Simulation summary

[r²SCAN] Ge3AsO8 (Immm): enthalpy of formation = -1.5 eV/atom
[HSEsol] WNdN3 (Pna2_1, No. 33): enthalpy of formation = -1.1 eV/atom
[r²SCAN] Bi3S4Br (C2/m, No. 12): enthalpy of formation = -0.5 eV/atom
[r²SCAN] In3Tl3Se2S4 (C2/m, No. 12): enthalpy of formation = -0.7 eV/atom
[r²SCAN] Np3O8 (Pm, No. 6): enthalpy of formation = -3.1 eV/atom
[r²SCAN] Pb13Ga2Y5 (P4/mmm, No. 123): enthalpy of formation = -0.4 eV/atom
[MS2] CuY3H4 (P4/mmm, No. 123): enthalpy of formation = -0.6 eV/atom
[HSE06] Ta2Au3Cu3Se8 (R3m, No. 160): enthalpy of formation = -0.5 eV/atom